Calculated properties

PBEsol at r2SCAN's lattice gives interstitial C in diamond cubic Si (Fd-3m) (charge 0, C2v symmetry, local vibrational mode: the highest of 2) a vibrational wavenumber in the harmonic approximation using a cell with 64 sites and a single k point of 957 cm^-1.
r2SCAN predicts that a pair made of substitutional C on the O site and substitutional N on the O site in α-quartz silicon(IV) oxide (charge 0, C1 symmetry, local vibrational mode: the highest of 2, in a phonon gap) (remark: its lab check passed, but had no case like this) has a mode frequency (harmonic) of 975 cm^-1, a harmonic LVM frequency (defect nitrogen as ¹⁵N instead of ¹⁴N) of 972 cm^-1, a harmonic wavenumber ν̃ with the defect's carbon-12 atom replaced by carbon-13 of 973 cm^-1 and an ω_harm (¹⁶O → ¹⁸O at a nearby O) of 962 cm^-1.